DFT results

compound, symmetry, system, theory, remark, result
MnGaGe, P4/nmm, without spin polarization, LAK, -, density of states within about 0.4 eV of the Fermi level 0.630 states/eV per atom
Ti3TaMn4, Fmmm, -, HSE06, -, density of states within about 0.4 eV of the Fermi level 0.879 states/eV per atom
In3AsSb2, P-3m1, "P3m1-ordered, unlike-pair fraction 17%", r2SCAN, doubtful: a label or description may not fit the structure that was computed, density of states within about 0.4 eV of the Fermi level 0.497 states/eV per atom; energy relative to the P-3m1 order with 33% unlike pairs -1.047 meV/atom
Fe5Co2Ni5, C2/m, sheared by +3.38% between the [010] and [001] axes, r2SCAN, -, density of states within about 0.4 eV of the Fermi level 0.648 states/eV per atom; spin polarisation near the Fermi level -59.47 %; largest spin moment on one atom 3.043 μB; energy relative to the unstrained cell 4.812 meV/atom; shear stress 4.030 GPa
Sc4NiIn3, P4/mmm, ferromagnetic, SOGGA11, -, density of states within about 0.4 eV of the Fermi level 0.730 states/eV per atom; spin polarisation near the Fermi level 11.62 %; largest spin moment on one atom 0.247 μB
Cu2ZnSnS4, Ama2, -, TPSS, -, density of states within about 0.4 eV of the Fermi level 0.298 states/eV per atom
Cr2HfZr2S8, C2/m, -, PBEsol, -, density of states within about 0.4 eV of the Fermi level 0.372 states/eV per atom; spin polarisation near the Fermi level 9.39 %; largest spin moment on one atom 2.523 μB
Sc7P3, P6_3mc, -, LDA, -, density of states within about 0.4 eV of the Fermi level 1.058 states/eV per atom
FeCo4Pt6Rh, Pmm2, -, LDA, -, density of states within about 0.4 eV of the Fermi level 1.288 states/eV per atom; spin polarisation near the Fermi level -32.93 %; largest spin moment on one atom 2.803 μB
TaMo15, Pm-3m, +1% biaxial strain in the (001) plane, PBEsol, -, "density of states within about 0.4 eV of the Fermi level 0.608 states/eV per atom; mean in-plane stress, positive in tension 5.371 GPa"
HfTaSi4C6, Cm, -, PBEsol, -, density of states within about 0.4 eV of the Fermi level 0.271 states/eV per atom
NbMo3Se7Te, P3m1, +2% equibiaxial strain in (0001), r2SCAN+rVV10, "doubtful: the average over energy may be far from the value at the Fermi level itself, and can even change the other way", density of states within about 0.4 eV of the Fermi level 0.237 states/eV per atom
MgTi2O4, Fd-3m, -3.6% biaxial strain in the (111) plane, GFN1-xTB (tight binding), -, "density of states within about 0.4 eV of the Fermi level 1.028 states/eV per atom; energy relative to the unstrained cell 17.63 meV/atom; mean in-plane stress, positive in tension -9.368 GPa"
Zr4Ir4FeCoNi2Al4, I-42m, +3% biaxial strain in the (001) plane, PBEsol, -, "density of states within about 0.4 eV of the Fermi level 0.549 states/eV per atom; spin polarisation near the Fermi level 12.63 %; energy relative to the unstrained cell 12.24 meV/atom; mean in-plane stress, positive in tension 5.210 GPa"
Mg6Pd8BiAs, P2/m, -, MS-B86bl, -, density of states within about 0.4 eV of the Fermi level 0.336 states/eV per atom
YZnPb, P63/mmc, -2.25% biaxial strain in the (11-20) plane, r2SCAN, -, "density of states within about 0.4 eV of the Fermi level 0.167 states/eV per atom; energy relative to the unstrained cell 9.921 meV/atom; mean in-plane stress, positive in tension -3.022 GPa"
ordered Si1.5Sn0.5C, P3m1, -, BEEF-vdW, -, density of states within about 0.4 eV of the Fermi level 0.113 states/eV per atom
Sc5MnPd4, P4/mmm, no spin, PBEsol, -, density of states within about 0.4 eV of the Fermi level 0.900 states/eV per atom
Cd5Zn2Se3Te4, Imm2, -, PBEsol, -, density of states within about 0.4 eV of the Fermi level 0.342 states/eV per atom
Ti2Nb2FeAl7, Imm2, -, TASK, -, density of states within about 0.4 eV of the Fermi level 0.500 states/eV per atom
TaTiPtAl3, P-6m2, -, r2SCAN, -, density of states within about 0.4 eV of the Fermi level 0.674 states/eV per atom; energy relative to the P63mc order -3.764 meV/atom
Pd12AuPb3, P4/mmm, -, r2SCAN+rVV10, -, density of states within about 0.4 eV of the Fermi level 0.699 states/eV per atom
ordered MoTiS1.5Te2.5, P3m1, -, OFR2, -, density of states within about 0.4 eV of the Fermi level 0.409 states/eV per atom
SnMoS3Se, C2/m, -, LDA, -, density of states within about 0.4 eV of the Fermi level 0.505 states/eV per atom
FePdSb, P4/nmm, spins parallel, HSE12, -, density of states within about 0.4 eV of the Fermi level 0.313 states/eV per atom; spin polarisation near the Fermi level -18.99 %; largest spin moment on one atom 3.297 μB
Co6VSi4, P-6m2, -, BEEF-vdW, -, density of states within about 0.4 eV of the Fermi level 0.947 states/eV per atom; spin polarisation near the Fermi level 24.79 %; largest spin moment on one atom 1.043 μB
Ti6VAl5, P2/m, -, r2SCAN+rVV10, -, density of states within about 0.4 eV of the Fermi level 0.866 states/eV per atom
V5C6, Cmmm, -, PBEsol, -, density of states within about 0.4 eV of the Fermi level 0.553 states/eV per atom
ordered In2.5Al0.5As0.5P3.5, R3m, -2% equibiaxial strain in (0001), r2SCAN, -, "density of states within about 0.4 eV of the Fermi level 0.167 states/eV per atom; energy relative to the unstrained cell 9.953 meV/atom; mean in-plane stress, positive in tension -3.293 GPa"
Ti2CrCN2, Fmm2, -, HSE06, -, density of states within about 0.4 eV of the Fermi level 0.189 states/eV per atom; largest spin moment on one atom 2.419 μB
CaZn7O12, Im-3, -, optPBE-vdW, -, density of states within about 0.4 eV of the Fermi level 0.961 states/eV per atom
LiZrPdAl, P-43m, -, HSE06, -, density of states within about 0.4 eV of the Fermi level 0.195 states/eV per atom